| Compound | Space group | Functional | Result | experimental value |
|---|---|---|---|---|
| cubic Cs<sub>2</sub>NaTmF<sub>6</sub> | Fm-3m, No. 225 | DFT (PBE) | ρ<sub>calc</sub> 4.96 g cm⁻³; E<sub>compound</sub> − E<sub>competing</sub> phases -45 meV per atom | - |
| SnBr2 | Pnnm | r2SCAN+rVV10 | ρ<sub>calc</sub> 4.47 g cm⁻³; E<sub>compound</sub> − E<sub>competing</sub> phases 55 meV per atom; atomisation energy per atom 2.92 eV/atom | SnBr2 (Pnma): density 4.923 g/cm³, cohesive energy 2.71 eV per atom (heats of formation) |